Calculated properties

compound & case & method & remark & bond length averaged over the stretching bonds [Å] \\
\hline
hydroxylated α-cristobalite SiO₂(101) (single silanols, 4.9 OH/nm²) & band of the antisymmetric N-H stretch of weakly hydrogen-bonded NH2 bonded to N (one mode per cell) at the reacting site after the step O-MoCl4* + N2H4 → O-MoCl3(NHNH2)* + HCl (earlier: MoCl5 binds at O-H and loses Cl as HCl), 1.6 nm² per periodic cell & rev-vdW-DF2 & the product may have lower forms & 1.022 \\